Simulation summary

With r²SCAN+rVV10 with HSE06 band edges, we obtain for Pm-3n Nb3Sn(100) on Cmce Bi2TeO6(010) (remark: this method failed a lab check: a barrier's change between two metals on one substrate) an n-SBH of 0.183 eV and a p-SBH of 2.78 eV.
Calculations on Os(0001)/Y2SiO5(001) (X2 oxyorthosilicate type) with r²SCAN+rVV10 with HSE06 band edges yield an n-SBH of 3.51 eV.
Calculations on Fm-3m Au(110) on R-3m NaHoS2(10-14), fit 3 with r²SCAN+rVV10 with HSE06 band edges (remark: this method failed a lab check: a barrier's change between two metals on one substrate; 4f levels left out) yield an n-SBH of 0.918 eV and a p-SBH of 2.19 eV.
Calculations on Ru(0001)/AlF3(01−12) (rhombohedral trifluoride type) with r²SCAN+rVV10 with HSE06 band edges yield an n-SBH of 2.36 eV.
Calculations on I4_1/amd YPO4(100) with a P6_3/mmc Ti(10-10) overlayer, fit 3 with r²SCAN+rVV10 with HSE06 band edges (remark: this method failed a lab check: a barrier's change between two metals on one substrate) yield an n-SBH of 2.38 eV and a p-SBH of 5.49 eV.
With r²SCAN with HSE06 band edges, we obtain for TiN on CdZnTe2(110) (remark: this method failed a lab check: a barrier's change between two contacts on one III–V crystal; this method failed a lab check: a barrier's change between two nitrides or other such compounds on Si or Ge) an n-SBH of 0.445 eV and a p-SBH of 1.03 eV.
Calculations on I4/mmm Y2BiO2(001) on Fm-3m LiF(100) with r²SCAN+rVV10 with HSE06 band edges (remark: this method failed a lab check: a barrier's change between two metals on one substrate) yield an n-SBH of 7.59 eV and a p-SBH of 4.26 eV.
With r²SCAN+rVV10 with HSE06 band edges, we obtain for P63/mmc Co(0001) on Fm-3m LaP(100) (remark: this method failed a lab check: a barrier's change between two metals on one substrate) an n-SBH of -0.405 eV and a p-SBH of 0.479 eV.
With r²SCAN+rVV10 with HSE06 band edges, we obtain for Fm-3m Au(100) on Amm2 BaTiO3(100) (remark: this method failed a lab check: a barrier's change between two metals on one substrate) an n-SBH of 0.298 eV and a p-SBH of 3.22 eV.
With r²SCAN+rVV10 with HSE06 band edges, we obtain for NbS2/1L-SnSe (remark: this method failed a lab check: a barrier's change between two contacts, against spectra) an n-SBH of 1.54 eV and a p-SBH of 0.00588 eV.
Calculations on P4_2/mnm TiO2(100) with a P6_3/mmc NbSe2(0001) overlayer with r²SCAN+rVV10 with HSE06 band edges (remark: this method failed a lab check: a barrier's change between two metals on one substrate) yield an n-SBH of 0.826 eV and a p-SBH of 2.55 eV.
Calculations on Fm-3m MgO(100) with a P4_2/mnm TaO2(100) overlayer with r²SCAN+rVV10 with HSE06 band edges (remark: this method failed a lab check: a barrier's change between two metals on one substrate) yield an n-SBH of 2.90 eV and a p-SBH of 3.79 eV.
Calculations on Pb(111)/Si-terminated La2SiO5(010) (X1 oxyorthosilicate type) with r²SCAN+rVV10 with HSE06 band edges yield an n-SBH of 2.22 eV.
With r²SCAN+rVV10 with HSE06 band edges, we obtain for P6_3mc CdS(10-10) with a P6_3/mmc Ru2B3(10-12) overlayer (remark: this method failed a lab check: a barrier's change between two metals on one substrate) an n-SBH of 0.464 eV and a p-SBH of 1.73 eV.
Calculations on P63/mmc Zr(10-10) on P4/nmm Ba2OTe(001) with r²SCAN+rVV10 with HSE06 band edges (remark: this method failed a lab check: a barrier's change between two metals on one substrate) yield an n-SBH of 0.0969 eV and a p-SBH of 2.32 eV.
Calculations on Ag(110)/1L-WSSe (S side down) with r²SCAN+rVV10 with HSE06 band edges (remark: this method failed a lab check: a barrier's change between two contacts, against spectra) yield an n-SBH of 0.296 eV and a p-SBH of 1.63 eV.
With r²SCAN+rVV10 with HSE06 band edges, we obtain for I4/mmm OsAl2(001) with a P4/nmm TaMoN(001) overlayer (remark: this method failed a lab check: a barrier's change between two metals on one substrate) an n-SBH of 0.440 eV and a p-SBH of 0.594 eV.
Calculations on V(110)/Hf-terminated SrHfO3(010) (orthorhombic perovskite type) with r²SCAN+rVV10 with HSE06 band edges yield an n-SBH of 1.58 eV.
With r²SCAN with HSE06 band edges, we obtain for NbSi2 in contact with Ge(111) an n-SBH of 0.579 eV and a p-SBH of 0.0737 eV.
Calculations on Fm-3m YN(100) with a Fm-3m TiN(100) overlayer with r²SCAN+rVV10 with HSE06 band edges (remark: this method failed a lab check: a barrier's change between two metals on one substrate) yield an n-SBH of -0.212 eV and a p-SBH of 1.28 eV.
Calculations on Pm-3m K3OI(100) with a Fm-3m Au(111) overlayer with r²SCAN+rVV10 with HSE06 band edges (remark: this method failed a lab check: a barrier's change between two metals on one substrate) yield an n-SBH of 1.18 eV and a p-SBH of 1.18 eV.
With r²SCAN with HSE06 band edges, we obtain for Bi in contact with CdZnTe2(110) (remark: this method failed a lab check: a barrier's change between two contacts on one III–V crystal; this method failed a lab check: a barrier's change between two nitrides or other such compounds on Si or Ge) an n-SBH of 0.772 eV and a p-SBH of 0.705 eV.
With r²SCAN+rVV10 with HSE06 band edges, we obtain for P-43m Cu3TaS4(110) with a P4/mmm TaRu(101) overlayer (remark: this method failed a lab check: a barrier's change between two metals on one substrate) an n-SBH of 1.39 eV and a p-SBH of 1.45 eV.
With r²SCAN+rVV10 with HSE06 band edges, we obtain for Fd-3m La2Zr2O7(110) with a Pm-3n Nb3Sn(110) overlayer (remark: this method failed a lab check: a barrier's change between two metals on one substrate) an n-SBH of 1.37 eV and a p-SBH of 4.18 eV.